DFT results

MgInSe2I in P2/m, no. 10
functional: GGA-PBEsol
remark: doubtful
relative permittivity εr (electronic contribution, averaged over directions): 8.037
orientationally averaged refractive index in the long-wavelength limit: 2.835

InAl2As3 in Imm2, no. 44
functional: GGA-PBEsol
remark: doubtful
relative permittivity εr (electronic contribution, averaged over directions): 11.02
orientationally averaged refractive index in the long-wavelength limit: 3.320